DFT results

Formula  Case  Functional  Remark  Energy of the transition state relative to the neutral passivated site alone and a hole at the valence edge of amorphous Si3N4 [eV]  Energy of the final state relative to the neutral passivated site alone and a hole at the valence edge of amorphous Si3N4 [eV]
Si dangling bond (backed by two N and one O) near the interface of SiO2 on Si3N4  0.7 Å into the amorphous Si3N4 from interface 2, total charge +1, reaction: Si-H → bare Si + H on a nearby anion  HISS  one path at one site in one model; not checked against measurements  1.46  -1.13